optB86b-vdW run on CaZrGeO5 [C2/c] finished: calculated band gap = 3.9 eV
LDA run on YRu2In2C [P4/mmm] (remark: doubtful: it includes the strain energy of another functional's geometry) finished: formation energy = -0.1 eV per atom
GGA-PBEsol run on Ti3W3Al2C4 [P-3m1] finished: elastic constant C33 = 352.9 GPa, elastic constant C44 = 149.6 GPa, Poisson's ratio (Hill average) = 0.234, longitudinal speed of sound in a polycrystal = 6.563 km/s, transverse speed of sound in a polycrystal = 3.868 km/s, elastic Debye temperature = 552.8 K
evGW@r²SCAN run on HfSn3O8 [Pmmm] finished: calculated band gap = 4.1 eV
MACE-MPA-0+D3(BJ) (machine-learned potential) run on GeO2 (germanium dioxide) [I-4m2] finished: formation energy = -1.8 eV per atom; vs measured: GeO2 (amorphous): formation enthalpy -1.855 eV/atom (298 K, glass)
AM05 run on BN (boron nitride) [F-43m], +3.6% [001] uniaxial strain, lateral dimensions fixed finished: energy relative to the unstrained cell = 17.91 meV/atom, uniaxial stress, positive in tension = 27.43 GPa
r²SCAN run on TiW [Amm2] finished: electron-phonon coupling constant λ = 0.509, electrons' mean free path at 300 K = 4.329 nm
HSE run on Cs3NaS [Pm-3m], lattice parameters set to Cs3NaSe values finished: mean distance to the nearest neighbour = 3.822 Å, mean distance from the S site to its 6 nearest neighbours = 3.529 Å
PET-OMat-S (machine-learned potential) run on PbGe3Si2N8 [R-3m] (remark: without LO-TO splitting) finished: highest zone-center phonon = 782 cm⁻¹
r²SCAN run on MoZn4 [Im-3m] finished: magnetic moment = 0.4 μB per atom
GGA-PBEsol run on In4Sn4Bi3Sb [P-43m] finished: volume = 32 Å³ per atom
HSE12 run on Ge2Sn4Se5Te [P3m1], -0.5% biaxial strain parallel to (11-20) finished: calculated band gap = 0.5 eV
rVV10 run on C4O6 [P21/c] (remark: without LO-TO splitting) finished: highest zone-center phonon = 1842 cm⁻¹
PET-OMat-S (machine-learned potential) run on Sr2SeH2 [I4/mmm], applied [110]–[001] shear of +4.5% finished: energy relative to the unstrained cell = 1.720 meV/atom, shear stress = 0.622 GPa
GGA-PBEsol run on CsRbNa2S2 [P4mm] finished: static dielectric constant = 9
r²SCAN+D3(BJ) run on HfZrTiTeSe5 [P1], lattice parameters set to HfZrTiTeS5 values finished: lowest optical phonon at the zone centre (negative if imaginary) = 69.19 cm⁻¹
SevenNet-l3i5 (machine-learned potential) run on Ba3Hf2PbO9 [P-3m1] finished: shear modulus (Hill average) = 81.32 GPa, Young's modulus (Hill average) = 204.7 GPa, elastic constant C11 = 248.9 GPa, elastic constant C12 = 85.99 GPa, elastic constant C13 = 88.92 GPa, elastic constant C33 = 247.8 GPa
r²SCAN run on Sn2CN4 [Aea2], uniaxial strain ∥ [001]: -1.2% finished: lowest optical phonon at the zone centre (negative if imaginary) = 40.46 cm⁻¹, mean electronic relative permittivity = 4.062, long-wavelength refractive index (mean over directions) = 2.015
r²SCAN+D3(BJ) run on Be3ZnSe4 [P-43m] finished: volume = 18 Å³ per atom
r²SCAN run on BaB2PbO6 [R-3], +3% biaxial strain parallel to (10-10) finished: static dielectric constant = 13
LDA run on PF3 [Ama2], at 0.5 GPa finished: volume = 15 Å³ per atom
DD-RSH-CAM run on InAl5P6 [C222], on the lattice of InAl5As6 finished: calculated band gap = 2.6 eV
r²SCAN run on CaTlN [P4/nmm] finished: volume = 19 Å³ per atom
GGA-PBEsol run on Sr3Mn2O8 [R-3m] finished: transverse speed of sound in a polycrystal = 2.829 km/s, elastic Debye temperature = 396.5 K
Stillinger-Weber (force field) run on HgZn3Se2Te2 [Pm] finished: bulk modulus = 62 GPa
HSE run on Ti2AlN [C2/m] finished: calculated band gap = 0.0 eV; vs measured: Ti2AlN (MAX phase, P63/mmc): band gap 0 eV (a metal, no gap)
GGA-PBEsol run on Cu2Al3 [P-3m1], +2% [11-20] uniaxial strain, lateral dimensions fixed finished: calculated band gap = 0.0 eV
r²SCAN run on ZrNbWPd [Immm] (remark: without LO-TO splitting) finished: highest zone-center phonon = 247 cm⁻¹
r²SCAN run on MgCdZn2Se4 [P-42m] finished: formation energy = -1.0 eV per atom
r²SCAN+rVV10 run on Cd3Hg3Se2Te2S2 [Cm] finished: calculated band gap = 0.2 eV
LDA run on SnSe2 [R3m] (remark: doubtful: it relaxed to a cell whose proportions differ from the given one's by over 8%) finished: density of states within about 0.2 eV of the Fermi level = 0.364 states/eV per atom, mean Fermi velocity = 7.163 10⁵ m/s
LAK run on Sr2FeWO6 (strontium iron tungstate) [Fm-3m] finished: magnetic moment = 0.4 μB per atom